Simulation summary

* CuRhO3 (C2/m): r²SCAN average nearest-neighbor distance at the 6-coordinate Rh site 1.978 Å